{"compound": "tetragonal ordered PbS0.5Se0.5", "space_group": "No. 123", "system": "(110) surface plane, thickness t = 6.0 Å", "method": "DFT (PBEsol)", "electron affinity (EA) [eV]": 3.05}
{"compound": "monoclinic SnSi5C6", "space_group": "No. 8", "method": "WC", "remark": "doubtful: it includes the strain energy of another functional's geometry", "E_f [eV per atom]": -0.03}
{"compound": "trigonal Al3P2As", "space_group": "No. 156", "system": "(11-20) surface plane, thickness t = 7.8 Å", "method": "DFT (PBEsol)", "surface energy [J m⁻²]": 0.90}
{"compound": "chalcopyrite InCuS2", "system": "(110) surface plane, thickness t = 9.7 Å", "method": "PET-OMAD-S+D3(BJ) (machine-learned potential)", "surface energy [J m⁻²]": 0.76}
{"compound": "CdZnTe2", "space_group": "Pmn21", "system": "(100) surface, 6.8 Å film", "method": "BLYP+D3(BJ)", "electron affinity (EA) [eV]": 3.00}
{"compound": "rock-salt InTe", "system": "(001) surface plane, thickness t = 9.4 Å", "method": "PW91", "DOS near EF (about ±0.2 eV) [states/eV per atom]": 0.439}
{"compound": "ferroelectric NaNO2", "system": "(010) surface plane, thickness t = 5.4 Å", "method": "BLYP", "electron affinity (EA) [eV]": 3.44}
{"compound": "orthorhombic tungsten boride WB4", "space_group": "No. 71", "system": "Ta_{W}, +1.5% (001) epitaxial strain, dopant fraction 1/6", "method": "DFT (PBE)", "DOS near EF (about ±0.4 eV) [states/eV per atom]": 0.137}
{"compound": "orthorhombic intermetallic FeCo2Pt", "space_group": "No. 47", "method": "DFT (PBEsol)", "theoretical bandgap [eV]": 0.00}
{"compound": "tetragonal ordered Si0.25Ge0.75O2", "space_group": "No. 115", "method": "revPBE+D3(BJ)", "remark": "doubtful: it includes the strain energy of another functional's geometry", "formation energy referenced to the Fd-3m phases of SiO2 and GeO2 [meV per atom]": 7.013}
{"compound": "rhombohedral BiSbBr6", "space_group": "No. 146", "method": "PET-OMAD-S+D3(BJ) (machine-learned potential)", "remark": "without LO-TO splitting", "highest-frequency Γ mode without LO–TO splitting [cm-1]": 184}
{"compound": "tetragonal Ga3NSb2", "space_group": "No. 119", "system": "(100) surface plane, thickness t = 7.8 Å", "method": "RPBE", "DOS near EF (about ±0.2 eV) [states/eV per atom]": 0.161}
{"compound": "O3-NaTiO2", "space_group": "R-3m", "system": "neutral Ti-on-Na antisite, 28-atom cell", "method": "DFT (PBE)", "remark": "doubtful", "net spin magnetisation per cell [μ_B]": 2.646}
{"compound": "rhombohedral indium gallium oxide InGaO3", "space_group": "No. 148", "system": "(0001) surface plane, thickness t = 14.1 Å", "method": "HSE06@PBE", "ionisation energy [eV]": 7.47}
{"compound": "CrTiBr5Cl", "system": "2D sheet", "method": "DFT (PBEsol)", "remark": "doubtful: the cell and its end members may not have kept one structure", "alloy formation energy referenced to the corresponding TiCrCl6 and TiCrBr6 sheets [meV per atom]": 0.807}
{"compound": "intermetallic TiAl4", "system": "thin film exposing the (100) face, ~11 Å slab cut parallel to the {210} planes of the cubic parent structure", "method": "r2SCAN meta-GGA", "work function Φ [eV]": 4.52}
{"compound": "tetragonal ordered Ge0.5Si0.5O2", "space_group": "No. 113", "method": "HSE06@PBE", "theoretical largest gap near EF [eV]": 4.958, "theoretical gap between the highest occupied and lowest unoccupied levels [eV]": 4.958}
{"compound": "trigonal SnGeSi4", "space_group": "No. 156", "system": "(11-20) surface plane, 4.0 Å layer with hydrogen surface passivation", "method": "HSE06@PBE", "electron affinity (EA) [eV]": 2.72}
{"compound": "NaLaOSe", "space_group": "R3m", "system": "(11-20) surface, 16.0 Å film", "method": "DFT (PBE)", "mean distance to the closest neighbouring atom [angstrom]": 2.473, "geometric slab thickness excluding atomic radii [angstrom]": 15.82, "shortest interatomic distance [angstrom]": 2.147}
{"compound": "rhombohedral lead cadmium selenide PbCdSe2", "space_group": "No. 166", "method": "PET-OMAD-S (machine-learned potential)", "incompressibility [GPa]": 57}
{"compound": "hexagonal intermetallic LiPd", "space_group": "No. 187", "system": "(11-20) surface plane, thickness t = 9.6 Å", "method": "DFT (PBEsol)", "work function Φ [eV]": 3.49}
{"compound": "α-GeS", "system": "2D sheet, N = 4 layers", "method": "DFT (PBE)", "remark": "doubtful", "average electron effective mass [m₀]": 0.31}
{"compound": "α-cristobalite-like CO2", "system": "(001) surface plane, thickness t = 7.0 Å", "method": "DFT (PBEsol)", "mean distance to the closest neighbouring atom [angstrom]": 1.322, "geometric slab thickness excluding atomic radii [angstrom]": 7.008, "shortest interatomic distance [angstrom]": 1.186}
{"compound": "tetragonal ordered In0.25Al0.75P", "space_group": "No. 121", "system": "In_{Al}⁰ (site 1 of 2), 32-atom supercell, elemental reference states", "method": "DFT (PBEsol)", "formation enthalpy [eV]": 0.81}